First-principles data

When LiMg2Rh (P63/mmc) is calculated with r²SCAN, the density ρ is 3.81 g/cm3, the E_hull (compound itself excluded from the hull) is 140 meV/atom, the E_coh per atom is 2.83 eV/atom and the density of states at the Fermi level is 0.27 per eV per atom.
When MgNiFeO4 (C2/m) is calculated with r2SCAN+U, the density ρ is 4.63 g/cm3 and the density of states at the Fermi level is 0.094 per eV per atom.
When Mg2Ni3O5 (C2/m) is calculated with r²SCAN, the V/N is 9.2 Å³/atom.
We ran r2SCAN+U on Mn2TiO6 (C2/m) and found that its ΔE_f is -2.31 eV/atom.
We ran r²SCAN on CoFeIr2 (Fm-3m, cubic) and found that its density ρ is 15.50 g/cm3, its E_hull (compound itself excluded from the hull) is 125 meV/atom, its E_coh per atom is 5.90 eV/atom and its density of states at the Fermi level is 0.53 per eV per atom.
We ran r²SCAN on La2Be2O5 (C2/c) and found that its density ρ is 6.07 g/cm3, its E_hull (compound itself excluded from the hull) is 10 meV/atom and its E_coh per atom is 6.66 eV/atom. In the lab, La2Be2O5 (C2/c) shows a density of 6.061 g/cm³ (monoclinic, single crystal, X-ray density, X-ray diffraction).
We ran r2SCAN+rVV10 on Sb2O3 (antimony sesquioxide) (P2_1/m, monoclinic) and found that its ΔE_f is -1.41 eV/atom. Experimentally, Sb4O6 (solid I) has a formation enthalpy of -1417.1 kJ/mol (298 K).
We ran optB86b-vdW on Si(BO3)Cl (R3) and found that its calculated E_gap is 5.90 eV.